crystal	symmetry	method	remark	formation energy per atom [eV/atom]
orthorhombic TaWMo2Se8	Pmm2	DFT (r2SCAN)	doubtful: it includes the strain energy of another functional's geometry	-0.74
tetragonal TiTaRu2	P4/mmm	r²SCAN+SOC	doubtful: it includes the strain energy of another functional's geometry	-0.61